Calculated properties

According to r²SCAN+rVV10, the reaction Pt(MeCp)Me3 → C9H15Pt* + H* (dissociative adsorption) on clean platinum (111) surface (lateral cell area of 1.07 nm²) (remark: its electronic state is in doubt) has a H-C distance at the transition state (a bond that the reaction breaks) of 1.43 Å and a lower bound on the transition state's imaginary frequency of 882 cm-1.
According to r²SCAN+rVV10, the reaction O-H* + O-GaMe2* → (O)2GaMe* + CH4 (later ligand exchange; following O-H* + GaMe3 → O-GaMe2* + CH4; the grafted Ga is bonded to one O and one OH of the surface) on (-111) surface of monoclinic HfO2, hydroxylated with 2.3 terminal and 2.3 bridging OH per nm² (lateral cell size 1.31 nm²) has a H-C distance at the transition state (a bond that the reaction forms) of 1.41 Å, a O-H distance at the transition state (a bond that the reaction breaks) of 1.28 Å, a Ga-C distance at the transition state (a bond that the reaction breaks) of 2.23 Å and a lower bound on the transition state's imaginary frequency of 1412 cm-1.
According to r²SCAN+rVV10, the reaction Y-O-H* + GaMe3 → Y-O-GaMe2* + CH4 (next cycle's ligand exchange; following O-H* + YCp3 → O-Y(C5H5)2* + CpH and then O-Y(C5H5)2* + H2O → O-Y(C5H5)(OH)* + CpH and then O-Y(C5H5)(OH)* + H2O → O-Y(OH)2* + CpH; the grafted Y is bonded to three O and one OH of the surface) on α-cristobalite SiO2(101) surface with 4.9 single silanol groups/nm² (lateral cell size 1.63 nm²) (remark: a surface group had already gained or lost an atom, unlike in the equation; the starting fragment isn't quite the equation's) has a H-C distance at the transition state (a bond that the reaction forms) of 1.40 Å, a Ga-O distance at the transition state (a bond that the reaction forms) of 1.93 Å, a O-H distance at the transition state (a bond that the reaction breaks) of 1.27 Å, a Ga-C distance at the transition state (a bond that the reaction breaks) of 2.23 Å and a lower bound on the transition state's imaginary frequency of 1379 cm-1.
At the r²SCAN+rVV10 level, the reaction O-H* + AlMeCl2 → O-AlCl2* + CH4 (first ligand exchange) on hydroxylated α-Al2O3(0001), with 15.3 bridging OH per nm² (1.37 nm² cell) shows a H-C distance at the transition state (a bond that the reaction forms) of 1.48 Å, a Al-O distance at the transition state (a bond that the reaction forms) of 1.99 Å, a O-H distance at the transition state (a bond that the reaction breaks) of 1.18 Å, a Al-C distance at the transition state (a bond that the reaction breaks) of 2.12 Å and a lower bound on the transition state's imaginary frequency of 1108 cm-1.
At the r²SCAN+rVV10 level, the reaction O-H* + TiCp(NMe2)3 → O-Ti(NMe2)3* + CpH (first ligand exchange) on anatase TiO2(001) ALD starting surface with 4.7 terminal hydroxyls (OH) per nm² (lateral cell area of 1.28 nm²) shows a H-C distance at the transition state (a bond that the reaction forms) of 1.32 Å, a Ti-O distance at the transition state (a bond that the reaction forms) of 2.40 Å, a O-H distance at the transition state (a bond that the reaction breaks) of 1.29 Å, a Ti-C distance at the transition state (a bond that the reaction breaks, shortest of 5) of 2.41 Å, a Ti-C distance at the transition state (a bond that the reaction breaks, longest of 5) of 3.79 Å and a lower bound on the transition state's imaginary frequency of 789 cm-1.